Calculated properties

[LAK on r²SCAN geometries] amorphous gallium zinc oxide with an atomic Ga:Zn ratio of 5:1, O atom (bonded to 2 Ga and 1 Zn; 3.43 Å from the defect) at an O vacancy with one H 2.4 Å away (charge -1; as H on metal; the missing O was bonded to 2 Ga and 1 Zn; the metals nearest to the vacant site are Ga at 1.5 Å, Zn at 1.7 Å, Ga at 2.1 Å, Ga at 2.6 Å and Ga at 2.9 Å) (remark: such values missed their lab check; a learned potential made the glass; metals trap two of the electrons): C_Q(¹⁷O) = -5.01 MHz
[PBEsol on HSE06 geometries] SiO2 on 4H-SiC(1-100), C on Si's site (charge +1; spin moment 1 μB; 2.3 Å into the 4H-SiC from the interface; nearest its centre are C at 0.0 Å, C at 1.5 Å and C at 1.5 Å) in a stack (remark: atoms' shifts narrowly missed their lab check; one small model of the interface): initial-state ΔBE(Si 2p) due to the defect (single atom, highest ΔBE of 3 site types 2.8 Å from defect center) = 0.70 eV, change in initial-state C 1s binding energy caused by the defect at one atom 2.9 Å from its centre = 0.44 eV, change in initial-state Si 2p binding energy caused by the defect at one atom 2.9 Å from its centre = 0.64 eV, change in Si 2p binding energy on introducing the defect (initial-state model, 2-atom average at 3.0 Å from the defect centre) = 0.59 eV, change in initial-state Si 2p binding energy caused by the defect at one atom 3.1 Å from its centre = 0.62 eV, change in initial-state O 1s binding energy caused by the defect at one atom 3.2 Å from its centre = 0.56 eV
[r2SCAN] TiO2 (space group P42/mnm), rutile-type structure, uniaxial tension along [001], other stresses relaxed (remark: past the first instability in r2SCAN): true stress σ at a tensile strain of 1% = 3.92 GPa, true stress σ at a tensile strain of 2.5% = 9.31 GPa, true stress σ at a tensile strain of 5% = 17.2 GPa, true stress σ at a tensile strain of 7.5% = 23.9 GPa, true stress σ at a tensile strain of 10% = 29.4 GPa, true stress σ at a tensile strain of 12.5% = 34.2 GPa
[RPBE//rev-vdW-DF2] reaction HI* → H* + I* on Ru(0001) precovered with 1.9 chd per nm², 1.59 nm² cell, chd: 1,3-cyclohexadiene (remark: the clean surface's value is doubtful; the saddle is mainly another motion than the bond's breaking; the clean surface's cell may differ in width): ΔETS relative to the clean surface (gas-phase reference for both) = 0.28 eV
[LDA] lithium and aluminum co-doped zinc blende ZnO, 8.33 at.% Li and 8.33 at.% Al on the cation sublattice, zero external stress, random alloy modelled by one Zn40Li4Al4O48 SQS (remark: not checked against measurements): lattice constant a = 4.456 Å
[ωB97X-D3(BJ)] entrance-channel complex of the gas-phase WH3F3 + BH3 → WH4F2 + BH2F exchange reaction, 2S+1 = 1: B-F bond distance (bond that forms during the reaction) = 2.88 Å, Mayer bond order of the B–F bond formed in the reaction = 0.00
[r²SCAN on HSE06 geometries] quartz (SiO2) (space group P3221), Tc replacing Si (TcSi), charge +1, spin 1, about C2 symmetry, nucleus: O with 2 Si at 1.60 to 1.62 Å, 3.53 Å from the atom with the most spin, mean of 2 alike: e²qQ/h for ¹⁷O = -5.03 MHz, integrated spin magnetization in the atom's Voronoi volume = 0.002 electrons
[r2SCAN] cuprite Cu2O, interstitial Ag (Ag_i): Bader charge of the Ag atom in charge state +1 = 0.19 e
[PBEsol] adsorbed Co monomer on a pseudomorphic Pt double layer on Ir(111) (remark: not checked against measurements; the added element's arrangement is assumed): lowest hopping diffusion barrier = 0.189 eV
[HSE06 ΔSCF on r²SCAN+rVV10 geometries] clean 4H-SiC (11-20), N atom (bonded to 2 C, and to Si of the surface) of intact adsorbed pyridine, θ = 0.93 nm⁻² (remark: not checked against measurements): CLS of N 1s relative to N bonded to 2 C in pyridine vapour = -1.67 eV
[RPBE ΔSCF on r²SCAN+rVV10 geometries] half-monolayer (2×1) phase of O in triply coordinated sites on Mo(110), N atom (bonded to 2 C and Ti, and to Mo of the surface; one of 2 alike) of intact adsorbed Ti(NMe2)4, θ = 0.89 nm⁻² (remark: not checked against measurements; at best metastable, as a reacted form is lower): N 1s binding energy shift with respect to N bound to 2 C and one Ti in gas-phase TDMAT (work function of the adsorbate-free surface added) = 0.00 eV
[r²SCAN+rVV10] α-Al2O3(0001) after hydroxylation, with 5.1 OH/nm² in terminal and 5.1 OH/nm² in bridging positions, C atom (in C6H8N, which has no bond to the surface; bonded to H and 2 C; one of 5 alike) of reacted aniline (turned into C6H8N (with H from the slab, with no bond to the surface)), θ = 0.73 nm⁻² (remark: other products may be lower): d(C–H) = 1.08 Å, bonded C–C distance = 1.39 Å, z − z(top heavy atom of the adsorbate-free surface) = 4.2 Å
[HISS] tetragonal rutile SnO2, Hg replacing Sn (HgSn), net magnetization 1 μB (q = +1), 2 μB (q = 0) (remark: such values missed their lab check): spectral width of the emission at T = 0 K (e⁻ capture, initial q = +1) = 0.62 eV
[RPBE//rev-vdW-DF2] the reaction MoCl5* + SiI3* → MoCl4* + SiClI3* on Si-terminated Mo5Si3(110) (remark: this method puts whole depositions too far uphill; a bond is so stretched that an adsorbate may be little more than its pieces): reaction energy relative to isolated adsorbed species, without coadsorbate interactions = -1.06 eV
[harmonic transition-state theory on rev-vdW-DF2] the reaction SiH3Cl* → SiH3* + Cl* on Si-terminated MnP-type RhSi(011) (axes b < a < c) precovered with 4.4 CH2CHCH2 per nm², 1.58 nm² cell (remark: this method missed its lab check on clean surfaces' barriers; an adsorbed state may be short-lived; the layer rearranges into a higher form than its reference, and a lower one may exist; the path may rise further; only an estimate, as no saddle converged): log10 of the forward rate constant in s⁻¹ at 200 °C = -2.1, log10 of the forward rate constant in s⁻¹ at 300 °C = 0.3, log10 of the forward rate constant in s⁻¹ at 400 °C = 1.9
[r²SCAN-D4/SMD//B3LYP-D4] Si–O bond cleavage in the silicon oxynitride cluster model Si(NH2)(OH)2-OSiH3 by H3PO4 together with H3O⁺ in aqueous solution, extra explicit H2O: 3, etchant: 1 mol/L, preassociated, mechanism: associative (remark: this method missed its lab check; the change with temperature is unreliable; B3LYP-D4 and ωB97M-V disagree, so the saddle may be misplaced): log10 of the per-bond transition state theory rate in s⁻¹ at 80 °C with 1 M preformed etchant complex = 5.0, log10 of the per-bond transition state theory rate in s⁻¹ at 160 °C with 1 M preformed etchant complex = 5.3
[PBEsol] C1 (CaF2-type) NiSi2 with Co substituted on Si sites at the Σ11 (113)[1-10] symmetric tilt grain boundary, solute concentration at the boundary of 1 atom/0.72 nm² (remark: not checked against measurements; the cut leaves faces that lie above the crystal's plain ones): free-surface minus interface segregation energy per solute atom (Rice-Wang, negative = embrittling), with the most stable site on either fracture surface = 0.38 eV
[binary-encounter-Bethe (BEB) theory on G0W0 levels//ωB97X-D3(BJ)] gaseous ZnEt(NEt2), name: (diethylamido)(ethyl)zinc (remark: not checked against measurements): electron energy at which the ionization cross section peaks = 78 eV
[G0W0@ωB97X-D3(BJ)//ωB97X-D3(BJ)] gaseous B(CH2tBu)Cl2, name: dichloro(neopentyl)borane (remark: not checked against measurements): ionization energy of occupied level 15, counted from the highest, degenerate levels grouped = 22.4 eV, ionization energy of occupied level 16, counted from the highest, degenerate levels grouped = 25.3 eV, ionization energy of occupied level 17, counted from the highest, degenerate levels grouped = 25.9 eV, ionization energy of occupied level 18, counted from the highest, degenerate levels grouped = 26.3 eV
[TASK] nitrogen vacancy with an added hydrogen atom near the interface of Si3N4 deposited on the polar faces of GaN, in the GaN, 3.9 Å away from interface 1 with Si3N4, gallium face (0001) (remark: one site in one model; the passivant doesn't stay bonded at the defect; the same calculation in HSE06 missed its lab check): +2/0 trap level above the GaN valence band edge = 1.64 eV
[r²SCAN+rVV10] wz-GaN:Ca,Nb with 8.33% Ca and 4.17% Nb as percentages of all cation sites, zero external stress, random alloy modelled by one Ga42Ca4Nb2N48 SQS: mean Z* of Ga normal to the c axis = 2.68 e, mean Z*33 of Ga (3 ∥ c) = 2.79 e, mean Z* of Ca normal to the c axis = 2.22 e, mean Z*33 of Ca (3 ∥ c) = 2.33 e, mean Z* of Nb normal to the c axis = 3.80 e, mean Z*33 of Nb (3 ∥ c) = 4.37 e
[PBEsol ΔSCF on r²SCAN+rVV10 geometries] bare (001) surface of monoclinic HfO2, surface Hf atom (bonded to 5 O, and to Cl of the adsorbate; 0.9 Å below the adsorbate-free surface's top heavy atom; Hf-O 1.97 to 2.45 Å, Hf-adsorbate Cl 2.76 Å; one of 2 alike) beside reacted Si2Cl6 (split into Cl4Si2 (on O) and 2 × Cl (on Hf)), θ = 0.95 nm⁻² (remark: its lab check passed, but had no case like this; the surface is metastable, as it has a lower form; its calibration, in a metal, may not carry over; other products may be lower; less sure for a transition metal in a compound): Hf 4f7/2 binding energy (referenced to the vacuum level of the adsorbate-free surface, calibrated to one measured line) = 21.49 eV
[r²SCAN+rVV10 with HSE06 band edges] ordered Ga0.5Al0.5Sb (space group P-4m2), Er replacing Al (ErAl), chemically ordered alloy, growth conditions giving the lowest formation energy, Δμ(Er) = -2.23 eV, Δμ(Al) = -0.06 eV with respect to elemental Er and Al (remark: the guest's 4f shell is frozen; not checked against measurements): E_f(q = +2, EF = E_VBM) = 2.89 eV, E_f(q = 0, EF = E_VBM) = 2.16 eV, energy of defect formation with the Fermi level at the gap centre = 2.16 eV
[r²SCAN with a full core hole] amorphous InGaZnO4 (cooled at 270 K/ps), O atom (of those within 4 Å) whose 1s level changes most at an O vacancy (charge +2) (remark: such values missed their lab check; a learned potential made the glass; some sites aren't minima in HSE06; some sites include a lasting rearrangement of the glass): average O K-edge NEXAFS onset energy (6 sites each bonded to 1 In and 2 Ga, 0.25 Mb cross-section criterion, 1 eV broadening, aligned using the experimental ZnO peak) = 532.26 eV, 5-site average of the K-shell photoabsorption threshold Eth of O in a coordination environment of 1 In, 1 Ga and 2 Zn (0.25 Mb crossing, 1 eV smearing, calibrated to the experimental ZnO peak position) = 532.08 eV, O K-edge NEXAFS centroid position (528 to 548 eV, broadened by 1 eV, energy axis calibrated on the experimental ZnO peak, mean of 34 absorbing sites) = 538.50 eV, lowest of 34 site-resolved oxygen K-edge absorption centroids (taken from 528 to 548 eV, spectra broadened by 1 eV and calibrated to the experimental ZnO peak) = 538.05 eV, O K-edge absorption centroid (528–548 eV, 1 eV broadening, calibrated to the measured ZnO peak, maximum over 34 sites) = 538.87 eV, O K-edge NEXAFS centroid variability between sites (1 SD, n = 34) = 0.21 eV